tetragonal Sr₂IrAu₃Ge₄ (P4̄m2) by r2SCAN -> plasma frequency 4.79 eV, rms Fermi velocity 6.14 ×10⁵ m/s, resistivity times mean free path 14.3 ×10⁻¹⁶ Ω m², lowest plasma frequency 2.90 eV, highest plasma frequency 5.50 eV, resistivity times mean free path along best axis 10.5 ×10⁻¹⁶ Ω m²